Computed values

[RPBE//rev-vdW-DF2] HCN on Al-terminated γ-TiAl(110) (remark: the same calculation in rev-vdW-DF2 missed its lab check on binding energies): ΔG of adsorption at 200 °C and a pressure of 10 Pa, harmonic adsorbate model = -0.40 eV, ΔG of adsorption at 300 °C and a pressure of 10 Pa, harmonic adsorbate model = -0.14 eV, ΔG of adsorption at 400 °C and a pressure of 10 Pa, harmonic adsorbate model = 0.11 eV
[HSE] α-quartz SiO2 in P3221, Cu on Si's site, charge 0, spin 3/2, about C2 symmetry, nucleus: O with 2 Si at 1.61 Å, 4.25 Å from the atom with the most spin, mean of 2 alike: isotropic hyperfine interaction with the oxygen-17 nucleus = -2.97 MHz, ¹⁷O anisotropic HFCC A_aniso (A∥ = A_iso + 2A_aniso) = -1.00 MHz, ¹⁷O quadrupole coupling constant = -5.36 MHz, η_EFG = 0.18, net unpaired spin inside the atomic Voronoi polyhedron = 0.016 electrons, integrated s spin density inside the atomic PAW sphere = 0.001 electrons